DFT results

Task: estimate the optB88-vdW on rev-vdW-DF2 geometries result for an ordered monolayer of the thiol C8H18S (R-SH → RS* + H*, R = octyl, H* on a surface anion) on uncoated rutile-phase GeO2(110) (areal density 2.8 nm⁻², 1-molecule supercell) (remark: this kind of calculation missed its lab check; sensitive to the slab's thickness; such changes were mostly too negative).
Answer: WF shift vs. uncoated substrate (flat-band vacuum-level step) -1.78 eV

Q: What does optB88-vdW on rev-vdW-DF2 geometries give for an ordered monolayer of the sulfonic acid C10H5F17O3S (R-SO3H → RSO3* + ½ H2, R = 1H,1H,2H,2H-perfluorodecyl) on pristine Ag(111) (areal density 3.47 nm⁻², 1-molecule supercell) (remark: this kind of calculation missed its lab check; such changes were mostly too negative; noisy by about 0.05 eV)?
A: The ΔWF upon coating is 0.99 eV.

Task: estimate the rev-vdW-DF2 result for an ordered monolayer of the sulfonic acid C12H26O3S (R-SO3H → RSO3* + H*, R = dodecyl, H* on a surface anion) on pristine α-Al2O3(1-102) (areal density 2.74 nm⁻², 2-molecule supercell) (remark: this kind of calculation missed its lab check; such changes were mostly too negative).
Answer: WF shift vs. uncoated substrate (flat-band vacuum-level step) -0.73 eV

Q: What does BEEF-vdW on rev-vdW-DF2 geometries give for an ordered monolayer of the phosphonic acid C11H25O4P (R-PO(OH)2 → RPO3H* + ½ H2, R = 11-hydroxyundecyl) on pristine Al(111) (areal density 4.15 nm⁻², 2-molecule supercell) (remark: this kind of calculation missed its lab check; such changes were mostly too negative; a thicker slab binds a little more weakly)?
A: The ΔWF upon coating is -1.78 eV.

Q: What does rev-vdW-DF2 give for an ordered monolayer of the sulfonic acid C8H18O3S (R-SO3H → RSO3* + ½ H2, R = octyl) on clean (110) facet of RuAl (areal density 3.19 nm⁻², 2-molecule supercell) (remark: this kind of calculation missed its lab check; r2SCAN+rVV10's magnetism here may be an artefact; such changes were mostly too negative)?
A: The ΔWF upon coating is -2.15 eV.